First-principles data

| Crystal | System | Theory | Remark | E_sol relative to monoclinic TaON (taken up) and monoclinic ZrO2 (given off) [eV per Ta] | Absolute change in vacuum-level offset upon doping [eV] |
|---|---|---|---|---|---|
| a free-standing (001) film of 6 cation layers cut from monoclinic (P21/c) ZrO2 | 2×1 cell, bare, doped with 1 Ta for Zr and 1 N for O per 54 Å² cell, dopants in the middle layers | r2SCAN+rVV10 | not checked against measurements | 0.558 | 0.17 |